Simulation summary

| crystal | theory | remark | result |
|---|---|---|---|
| CH3CH2CH2CH2 on the mixed cobalt/silicon-terminated CoSi (100) surface | RPBE//rev-vdW-DF2 | the same calculation in rev-vdW-DF2 missed its lab check | ΔE_form (ref. CH4(g) and H2(g)) 3.12 eV |
| surface-bound CNH2 on aluminum-terminated Al3Ti(110) | RPBE//rev-vdW-DF2 | the same calculation in rev-vdW-DF2 missed its lab check | formation energy relative to CH4(g), NH3(g) and H2(g) 2.46 eV |